Calculated properties

crystal & symmetry & system & functional & remark & result \\
\hline
Si & - & Si$_\text{i}$, charge +2, Td symmetry, atom: the defect's Si, with 10 Si as neighbours & PBEsol at r²SCAN's lattice & - & Einstein wavenumber ν̃_E in the stiffest direction with the remaining atoms held fixed (supercell of 64 sites, one k-point) 241 cm-1 \\
CH$_3$C(CH$_3$)CH$_3$* on Si-terminated t-WSi$_2$(112) & - & - & rev-vdW-DF2 & - & total net Bader charge summed over the adsorbate atoms -0.59 e; Δφ on adsorption at 1.24 nm² per adsorbate -0.23 eV; top harmonic vibrational frequency of the adsorbed species 2991 cm-1 \\
W(110) (clean surface) & - & inhibitor layer of acetic acid (bound by AcOH → C2H3O2* + ½ H2), simulation cell cross-section 1.48 nm² & r²SCAN+rVV10 & this method missed its lab check on layers' densities and losses & reaction energy per added molecule from 0 to 0.7 per nm² -2.27 eV; reaction energy per added molecule from 0.7 to 1.3 per nm² -2.33 eV; reaction energy per added molecule from 1.3 to 2.7 per nm² -2.34 eV; reaction energy per added molecule from 2.7 to 3.4 per nm² -2.41 eV; reaction energy per added molecule from 3.4 to 4 per nm² -2.52 eV; reaction energy per added molecule from 4 to 4.7 per nm² -2.38 eV \\
Mg/Ti co-substituted wurtzite AlN with cation-site fractions of 16.7% Mg and 16.7% Ti & - & single-domain (0001) epitaxial film, -3% biaxial strain, alloy modeled by one Al$_{32}$Mg$_8$Ti$_8$N$_{48}$ SQS & DFT (LDA) & the same calculation in r2SCAN+rVV10 missed its lab check & d$_{33}$,eff of a clamped film along the film normal 3.68 pm/V \\
baddeleyite-type HfO$_2$ & - & nearest-neighbor Vac$_\text{O}$–Y$_\text{Hf}$ pair, charge 0, spin 1/2, on the O site with 3 Hf at a mean 2.08 Å, about C1 symmetry, nucleus: Y with 6 O at 2.14 to 2.29 Å, part of the defect, 4.03 Å from the atom with the most spin & hybrid DFT (HSE06) & hardly checked against measurements for such a metal; the isotropic part lacks core polarization & A$_{iso}$(⁸⁹Y) -46.1 MHz; anisotropic ⁸⁹Y hyperfine parameter b (A∥ = a + 2b) -4.65 MHz \\
elementary step Al(C$_2$H$_5$)$_3$F* + TiF$_3$* → Al(C$_2$H$_5$)$_2$F* + Ti(C$_2$H$_5$)F$_3$* on Al-terminated Al$_3$Ti(110) & - & - & RPBE//rev-vdW-DF2 & this method puts whole depositions too far uphill & reaction energy for separately adsorbed reactants and products -0.48 eV \\
Ti & P6$_3$/mmc & N$_\text{i}$ diffusion & DFT (r2SCAN) & this method missed its lab check on diffusivities & diffusion barrier along [001] without ZPE correction 2.48 eV; ZPE-corrected diffusion barrier along [001] 2.45 eV \\
OH-terminated α-cristobalite SiO$_2$(101) with 4.9 single Si-OH groups per nm² & - & band of the Si-O stretch of OH bonded to Si (mixed with the motion of the slab's own bonds; one mode per cell) at the reacting site after the step O-H* + Ru(EtCp)(dmpd) → O-Ru(EtCp)* + Hdmpd (dmpd = 2,4-dimethylpentadienyl), supercell cross-section 1.6 nm² & DFT-PBEsol & such values missed their lab check in r2SCAN+rVV10; the product may have lower forms & harmonic frequency ω 903 cm-1 \\
breaking of the Ge-Si bond in a cluster model of SiGe, Ge(SiH$_3$)$_2$F-SiH$_3$, on reaction with F⁻ in the aqueous phase & - & explicit solvation by 3 extra waters, 1 molar etchant, direct channel, not via an adduct & r²SCAN-D4/SMD//B3LYP-D4 & this method missed its lab check; ωB97M-V's barriers for Ge and SiGe are far above those from measured etch rates & Gibbs free energy barrier at 25 °C (largest rise from the reactants or any preceding minimum) 135.9 kJ/mol; per-bond log10 TST rate (rate in s⁻¹) for 1 M etchant at T = 25 °C -11.0 \\
In-Ga-Zn oxide (amorphous, 1:2:1 metal atomic ratio) & - & Ga atom (neighbours O at 1.83, 1.83, 1.84 and 1.86 Å; nearest metal Zn at 3.09 Å; 4.48 Å from the defect) at an O vacancy (charge +1; the missing O was bonded to 3 Ga; nearest metals Ga at 1.8 Å, Ga at 1.8 Å, Ga at 2.4 Å, Ga at 3.3 Å and Zn at 3.4 Å) & LAK on r²SCAN geometries & a learned potential made the glass; this form is never the stable one in HSE06 & s-orbital spin population in the atom's PAW sphere 0.001 electrons; α minus β p-electron population in the atom's PAW sphere 0.002 electrons; d-orbital spin population in the atom's PAW sphere 0.001 electrons \\
cleavage of hydrogen from surface-bound CH$_3$CNCH$_2$, with CH$_2$CNCH$_2$ and H both staying adsorbed, on θ-CuAl$_2$(001) terminated by aluminum & - & - & r²SCAN+rVV10//rev-vdW-DF2 & the same calculation in rev-vdW-DF2 missed its lab check & activation energy (E$_a$) relative to the adsorbed reactant state 1.34 eV \\
bare Ru(0001) & - & reaction [C6H6N]* + HfCp2Cl2 → Cl* + [C6H6N]Hf(C5H5)2Cl* (HfCp2Cl2 = dichlorobis(cyclopentadienyl)hafnium) at a full inhibitor layer of aniline (bound by aniline → C6H6N* + ½ H2; 1.9 per nm²), 1.57 nm² cell, gas at 10 Pa & transition-state theory on r²SCAN+rVV10 & not checked against measurements; with estimated vibrations & log10(A / s⁻¹) for the reaction from the adsorbed state at 250 °C 13.1; decadic logarithm of the rate coefficient in s⁻¹ for reaction out of the adsorbed state at 250 °C 9.8 \\
Si0.5Ge0.5(100)-(2×1), with one Cl on each dimer atom & - & etch step (*Ge)2(*GeCl)SiCl → the surface without it + SiCl2(g) (SiCl2 leaving, with its neighbour's Cl), at the Si that starts bonded to Cl at 2.04, Ge at 2.38, Ge at 2.39 and Ge at 2.46 Å, whose 2.39 Å bond breaks, whose 2.38 Å bond breaks, whose 2.46 Å bond breaks, 1.22 nm² cell & transition-state theory on RPBE//r²SCAN+rVV10 & r2SCAN+rVV10 missed its lab check on barriers; for the first to leave a perfect terrace; one random arrangement of the alloy; the products lie above the transition state & log (base 10) of the elementary rate constant for barrier crossing, in 1/s, at a temperature of 25 °C -41.4; log (base 10) of the elementary rate constant for barrier crossing, in 1/s, at a temperature of 250 °C -17.3; log (base 10) of the elementary rate constant for barrier crossing, in 1/s, at a temperature of 600 °C -4.5 \\
4-layer WSe$_2$ with AbA CaC AbA BaB stacking & - & bottom-up stacking notation, uppercase anions & rev-vdW-DF2 & not checked against measurements & difference in mean electrostatic potential at the atomic sites (layer 2 minus layer 1, counted from the bottom) 60.8 mV; difference in mean electrostatic potential at the atomic sites (layer 3 minus layer 2, counted from the bottom) -51.4 mV; difference in mean electrostatic potential at the atomic sites (layer 4 minus layer 3, counted from the bottom) -10.7 mV \\
reaction C2* → 2 C* on Si-terminated ZrSi2(021) (axes c < a < b) & - & - & RPBE//rev-vdW-DF2 & a much lower path may exist & activation energy (E$_a$) relative to the adsorbed reactant state 2.01 eV \\
Pd$_2$Si & P$\bar{6}$2m & Pd$_\text{Si}$, Wyckoff position 1b (Si) & r²SCAN + defect scattering theory & not checked against measurements; the crystal distorts easily, so it may depend on the cell; may not be converged with the cell's size; a host atom left its site as it relaxed; may depend on the cell's size & Tr(Δρ$_0$)/(3c) (c → 0) 88.1 μΩ cm per at.%; specific residual resistivity along the a axis (dilute limit) 99.3 μΩ cm per at.%; residual resistivity increase per at.% of defects along [001], dilute limit 65.9 μΩ cm per at.% \\